Computed values

formula & space group & case & method & remark & result & measured \\
\hline
MoSn$_{5}$(100) surface & I4/mcm & 3.6 Å thick film & PBEsol & - & surface formation energy 0.94 J/m² & - \\
LaPtPdIn & P63mc & - & PBEsol & - & DOS within ~0.2 eV of E$_{F}$ 0.516 states/eV per atom; G$_{H}$ 36.07 GPa; E$_{Hill}$ 97.28 GPa; elastic constant C$_{11}$ 167.5 GPa; elastic constant C$_{12}$ 101.4 GPa; elastic constant C$_{13}$ 74.03 GPa & - \\
Mo$_{3}$Te$_{8}$Ti & Pmm2 & point defect I$_{\mathrm{Te}}$ (site 3 of 4), 1 out of 16 & r2SCAN+rVV10 & - & unit-cell parameter a 3.575 Å; lattice parameter b 14.07 Å; c 6.247 Å; mean dopant-site bond length (CN = 3) 2.790 Å; relative change in volume per atom 0.683 % & - \\
O$_{6}$Ta$_{2}$V & P4$_{2}$/mnm & point defect Li$_{\mathrm{Ta}}$, 1 out of 8 & HSE06 & not the ground state & calculated ε(lowest unoccupied) − ε(highest occupied) 1.781 eV; net spin magnetisation per cell 8 μB; largest local magnetic moment (spin contribution) 1.657 μB & - \\
CoFeNi$_{4}$S$_{8}$ & I-4m2 & point defect N$_{\mathrm{S}}$ (next to 1 Co and 3 Ni), 1 out of 16 & PBEsol & - & DOS within ~0.4 eV of E$_{F}$ 0.512 states/eV per atom & - \\
Ge$_{3}$Nb$_{2}$Ta$_{3}$Ti & R3 & - & MS1 & - & DOS within ~0.4 eV of E$_{F}$ 0.517 states/eV per atom & - \\
Ag$_{2}$GeIn$_{2}$O$_{6}$ & C2/m & point defect V$_{\mathrm{In}}^{0}$, 33-atom host supercell & HSE06 & - & calculated widest band gap in the vicinity of the Fermi level 1.359 eV; net spin magnetisation per cell 3 μB; largest local magnetic moment (spin contribution) 0.308 μB & - \\
Ag4Al & I4/m & (110) surface, 9.0 Å film & WC & doubtful: it includes the strain energy of another functional's geometry & surface formation energy 1.26 J/m² & - \\
Cd$_{3}$Pb$_{4}$S$_{2}$Se$_{4}$Te & Cm & - & SevenNet-l3i5 (machine-learned potential) & doubtful: the cell and its end members may not have kept one structure & Pb$_{4}$Cd$_{3}$S$_{3}$Se$_{4}$–Pb$_{4}$Cd$_{3}$Te$_{3}$Se$_{4}$ mixing energy (Cm endmembers as reference) -2.899 meV atom⁻¹ & - \\
Ta5Si3 & Fmmm & Bi substituting for Si (9-fold site), 1 in 12 & r²SCAN & - & unit-cell parameter a 9.294 Å; lattice parameter b 9.346 Å; c 11.95 Å; mean dopant-site bond length (CN = 9) 2.752 Å; relative change in volume per atom 2.714 % & - \\
CuNiTi$_{4}$ & P4/mmm & - & HSE06 & - & DOS within ~0.4 eV of E$_{F}$ 0.488 states/eV per atom & - \\
Cd$_{5}$Hg$_{2}$Te$_{7}$ & Cm & point defect Se$_{\mathrm{Te}}$ (site 3 of 7), 1 out of 21 & r2SCAN+D3(BJ) & doubtful: it includes the strain energy of another functional's geometry & substitutional energy -0.27 eV & - \\
Al$_{3}$CuLa & Fmm2 & - & r²SCAN & - & unit-cell parameter a 6.060 Å; lattice parameter b 6.062 Å; c 10.67 Å; crystal density 4.802 g/cm3; mean distance to the closest neighbouring atom 2.598 Å; mean Al–neighbor distance (4 nearest neighbors) 2.612 Å & - \\
FeNi$_{6}$Pd$_{2}$ & C2/m & - & MACE-MPA-0 (machine-learned potential) & - & V/N 12.1 Å^3/atom & - \\
Cu2Zn3 & Fdd2 & neutral Zn vacancy (site 1 of 2), 30-atom cell & PBEsol & doubtful & DOS within ~0.4 eV of E$_{F}$ 0.207 states/eV per atom & - \\
Ga$_{2}$YZn$_{2}$(100) surface & I4/mmm & 12.1 Å thick film & r²SCAN & - & WF 4.15 eV & - \\
ScZr$_{4}$ & C2/m & point defect Zr$_{\mathrm{i}}^{0}$, supercell size: 30 atoms, chemical potential limit: Sc-rich & PBEsol & - & defect formation energy 2.66 eV & - \\
BiIrTe(001) surface & P2$_{1}$3 & 6.5 Å thick film & TASK & - & EA 4.00 eV & - \\
HfIrPdSc & F-43m & point defect Hf$_{\mathrm{Ir}}^{0}$, 32-atom host supercell, chemical potentials taken from the elemental phases & MS1 & doubtful: it includes the strain energy of another functional's geometry & defect formation energy 3.36 eV & - \\
ScSnSr(100) surface & P4/nmm & 4.8 Å thick film & PBEsol & - & DOS within ~0.2 eV of E$_{F}$ 1.761 states/eV per atom & - \\
scheelite-type BaMoO$_{4}$ & I4$_{1}$/a & point defect Pd$_{\mathrm{Mo}}$, 1 out of 4 & HSE06 & - & calculated widest band gap in the vicinity of the Fermi level 2.475 eV; calculated ε(lowest unoccupied) − ε(highest occupied) 2.475 eV & undoped BaMoO4 (scheelite, I41/a): optical gap 4.5 eV (powder, ball-milled 5 h at 500 rpm, crystallite size 24 nm, UV-Vis absorption) \\
Ga$_{4}$Mg$_{2}$Y(001) surface & C2/c & 8.7 Å thick film & PET-OMat-S (machine-learned potential) & - & surface formation energy 0.82 J/m² & - \\
Ni$_{3}$WZn$_{2}$(101) surface & P4/mmm & 7.7 Å thick film & PET-MAD-S 1.6 (machine-learned potential) & - & surface formation energy 2.46 J/m² & - \\
Cu$_{2}$MnNi(100) surface & I4/mmm & 7.0 Å thick film & HSE12s & doubtful: it includes the strain energy of another functional's geometry & surface formation energy 1.31 J/m² & - \\